Computed values

At the HSE06@PBE level, a 2D slab of Sb4Se3Te3 in Pm (1L) (remark: doubtful) shows a VBM depth below vacuum of 5.65 eV.
According to LDA, a sheet of AsI3 in P-31m (2 layers) has a VBM depth below vacuum of 6.30 eV.